Calculated properties

According to r2SCAN, NbMo<sub>3</sub> (space group Immm, no. 71) has a formation energy per atom of -0.1 eV/atom.

According to HSE06, Hg<sub>2</sub>Zn<sub>5</sub>Se<sub>7</sub> (space group I-4m2, no. 119) has a formation energy per atom of -0.7 eV/atom.

According to SevenNet-0 (machine-learned potential), PbTl<sub>2</sub>Se<sub>2</sub>O<sub>8</sub> (space group R-3m, no. 166) has a formation energy per atom of -0.9 eV/atom.

At the PBEsol level, Zr<sub>2</sub>Pt<sub>6</sub>B (space group Fm-3m, no. 225) shows a formation energy per atom of -0.8 eV/atom.

According to PET-OMat-S (machine-learned potential), NiFe8Pt3 (space group P2/m) has a formation energy per atom of -0.1 eV/atom.

At the r2SCAN level, Nb<sub>3</sub>Cr<sub>3</sub>C<sub>2</sub>N<sub>4</sub> (space group P3m1, no. 156) shows a formation energy per atom of -0.7 eV/atom.

According to PBEsol, Y3Ni4Sn4 (space group Immm) has a formation energy per atom of -0.6 eV/atom.

According to PET-OMat-S (machine-learned potential), Co<sub>3</sub>Rh<sub>2</sub>PtNi<sub>2</sub> (space group Cm, no. 8) has a formation energy per atom of 0.0 eV/atom.

According to r²SCAN+rVV10, CaNi2Al (space group P4/mmm) has a formation energy per atom of -0.2 eV/atom.

At the SOGGA11 level, V3GeN2 (space group P63/mmc) shows a formation energy per atom of -0.9 eV/atom.

According to PET-OMat-S (machine-learned potential), RbKAuAs (space group P2<sub>1</sub>/m, no. 11) has a formation energy per atom of -0.5 eV/atom.

At the SevenNet-l3i5 (machine-learned potential) level, InSbO<sub>2</sub> (space group R-3m, no. 166) shows a formation energy per atom of -1.2 eV/atom.

According to r²SCAN+rVV10, C<sub>4</sub>H<sub>4</sub>AlI<sub>3</sub>N<sub>2</sub> (space group P-1, no. 2) has a formation energy per atom of -0.3 eV/atom.

At the SCAN+rVV10 level, Hf<sub>4</sub>ZrBN<sub>4</sub> (space group I4/m, no. 87) shows a formation energy per atom of -1.8 eV/atom.

According to r2SCAN, Ca<sub>2</sub>AlGaN<sub>2</sub> (space group P4mm, no. 99) has a formation energy per atom of -0.9 eV/atom.

At the r2SCAN level, Pd<sub>6</sub>NiAl<sub>2</sub> (space group Fmmm, no. 69) shows a formation energy per atom of -0.6 eV/atom.